1. Pt₆SnSb (Fm3̄m): DFT-LDA calculated Eg 0.0 eV
2. Ti₃Te₄S₂ (P1): r²SCAN+D3(BJ) (remark: doubtful: the cell and its end members may not have kept one structure) alloy formation enthalpy from the R3m parent compounds TiTe₂ and TiS₂ 1.800 meV atom⁻¹
3. SnPbGe₄S₂Te₄ (Cm), (001) biaxial strain, ε = -1.5%: GGA-PBEsol average volume per atom 25 A^3/atom
4. AsCrF6 (R-3): HSE minimum optical phonon frequency ω_min at the Γ point (imaginary modes negative) 81.12 cm⁻¹